DFT results

formula & space group & case & method & remark & substitutional energy [eV] \\
\hline
orthorhombic Cd2GeAs4 & Pnma & gallium replacing germanium, 1/4 substitution & PBEsol+D3 & doubtful: it includes the strain energy of another functional's geometry & -0.18 \\
tetragonal CoTe (cobalt monotelluride) & P4/nmm & gold replacing cobalt, 1/16 substitution & vdW-DF-cx & doubtful: it includes the strain energy of another functional's geometry & 0.78 \\